Calculated properties

[r2SCAN on r2SCAN+rVV10 geometries] clean m-ZrO2(-111), C atom (bonded to O and 2 C) of intact adsorbed acetylacetone (enol), areal coverage of 0.75 per square nanometer (remark: at best metastable, as a reacted form is lower): Bader effective charge of carbon in the ground state = 0.54 e, Bader atomic charge q(C) in the core-hole final state, hole charge counted = -0.52 e, core-hole-induced increase in the adsorbate's Bader electron count (overestimates CT) = 0.23
[HISS + one-dimensional multiphonon theory with HSE06 coupling] diamond cubic Si in Fd-3m, vacancy of Si next to interstitial Li, net spin 2 μB at charge +1 and 3 μB at charge 0 (remark: the spin is unsure; such values missed their lab check badly, and real capture can be far faster): direct multiphonon hole capture cross-section at 300 K, charge state 0 = 1.9e-15 cm²
[harmonic transition-state theory on r2SCAN+rVV10//rev-vdW-DF2] BH* + * → B* + H* on Ru(0001), with * a surface site (remark: the same calculation in rev-vdW-DF2 missed its lab check on barriers): log10 k_fwd (s⁻¹) at 200 °C = 11.2, log10 k_fwd (s⁻¹) at 300 °C = 11.5, log10 k_fwd (s⁻¹) at 400 °C = 11.7, log10 kb (s⁻¹ per site, unit coverages) at 300 °C = 9.9
[ωB97M-V/C-PCM//B3LYP-D4] the aqueous cleavage of the Si-O bond of Si(OSiH3)(OH)2-OSiH3 (a cluster model of SiO2) by water (helped by F⁻), 3 further explicit waters, etchant at 1 mol/L, associative path (remark: this method missed its lab check; the change with temperature is unreliable): common logarithm of the transition-state theory (TST) rate per bond per second in 1 molar etchant at 80 °C = 0.9